First-principles data

According to PET-OMAD-S (machine-learned potential), In4GaAs4Sb (space group I-4m2, tetragonal) has a C44 of 31.83 GPa, a ν_VRH of 0.301, a Vickers hardness (empirical model) of 3.629 GPa, a longitudinal sound velocity vl (polycrystalline) of 3.887 km s⁻¹, a transverse wave speed cT in a polycrystalline solid of 2.076 km s⁻¹ and a θD from the mean sound velocity of 226.5 K.